Simulation summary

CaCuBi2 (space group P4/nmm) by r2SCAN+rVV10 → states at the Fermi level per eV per atom of its element (Ca 3d) 0.26, states at the Fermi level per eV per atom of its element (Cu 3d) 0.14, states at the Fermi level per eV per atom of its element (Bi 6s) 0.019, states at the Fermi level per eV per atom of its element (Bi 6p) 0.52
Br$_{6}$CaCsU (space group #163) by r2SCAN+U → field gradient Vzz (Cs) -1.97 ×10²¹ V/m², field gradient's asymmetry (Cs) 0.00, quadrupole coupling size (Cs) 0.164 MHz, highest NQR line (Cs) 0.035 MHz, field gradient Vzz (Ca) -0.111 ×10²¹ V/m², field gradient's asymmetry (Ca) 0.00